First-principles data

isolated slab with 6 metal-atom layers built from bulk P21/c HfO₂ in the (010) orientation, O → 2 F substitution, 1 per 26 Å² on each side by HSE06 on r2SCAN+rVV10 geometries (remark: not checked against measurements; the k-mesh can miss a band edge) => E_vac − E_CBM(bulk) averaged over both faces 3.44 eV
isolated slab with 6 metal-atom layers built from bulk ferroelectric Pca21 Hf₀.₅Zr₀.₅O₂ in the (100) orientation, polar axis: c, cation order: alternating Hf/Zr planes, biaxial strain: -1.5%, adsorbates: none by HSE06 on r2SCAN+rVV10 geometries (remark: not checked against measurements; the k-mesh can miss a band edge) => electron affinity (EA) based on the bulk conduction band edge, on the face with positive polarisation charge 2.90 eV, E_vac − E_CBM(bulk) at the negative polar face 3.09 eV
isolated slab with 5 metal-atom layers built from bulk ferroelectric Pca21 ZrO₂ in the (111) orientation, polar axis along c, 1 HF adsorbed on each surface per 46 Å² cell by one-shot HSE06 on r2SCAN+rVV10 orbitals and geometries (remark: not checked against measurements; it may have no barrier to the lower form; sensitive to the arrangement of H; only metastable; the k-mesh can miss a band edge) => electron affinity (EA) based on the bulk conduction band edge, on the face with positive polarisation charge 2.22 eV, E_vac − E_CBM(bulk) at the negative polar face 3.70 eV
free-standing brookite TiO₂(100) slab with 6 cation layers, top and bottom surfaces each with 1 HF added per 28 Å², Miller indices of the 9.2 × 5.4 × 5.1 Å cell by one-shot HSE06 on r2SCAN+rVV10 orbitals and geometries (remark: not checked against measurements; sensitive to the arrangement of H; one-shot gaps come out too wide in this compound; the k-mesh can miss a band edge) => average electron affinity (EA) of the top and bottom surfaces 4.64 eV, calculated energy gap (counting any surface states) 4.30 eV
self-standing CeO₂(111) film of 5 cationic layers derived from the bulk Fm-3m fluorite structure, before adsorption by one-shot HSE06 on r2SCAN+rVV10 orbitals and geometries (remark: not checked against measurements; one-shot gaps come out too wide in this compound; the k-mesh can miss a band edge) => E_vac − E_CBM(bulk) averaged over both faces 2.77 eV